DFT results

Compound	System	Functional	Remark	Initial-state Ga 1s binding-energy shift (relative to its element's mean in the defect-free film) [eV]	Initial-state Ga 1s binding-energy shift (relative to the same atom without the defect) [eV]
non-crystalline In-Ga oxide of metal composition In:Ga = 1:2	Ga atom (bonded to 4 O and 1 H; to 4 O without the defect; 1.89 Å from the defect) at interstitial H (charge -1; as H on metal; nearest metals In at 1.8 Å, Ga at 1.9 Å, Ga at 2.6 Å, In at 2.7 Å and Ga at 3.2 Å)	r2SCAN	not checked against measurements; a learned potential made the glass; usually not the lowest form at this charge; without the cell's charged background, about 0.2 eV higher per unit of positive charge; with the core hole its sign may differ	0.07	-0.07